DFT results

Formula	Space group	System	Functional	Remark	Highest optical phonon frequency at Γ [1/cm]	measured
PbSnGe₂	R3m, #160	-	SevenNet-l3i5 (machine-learned potential)	without LO-TO splitting	206	-
C	Fd3̄m, #227	+1% biaxial strain in the (111) plane	DFT (PBE)	without LO-TO splitting	1292	unstrained C (diamond, Fd-3m): highest zone-centre phonon = 1332.3 cm⁻¹ (Raman)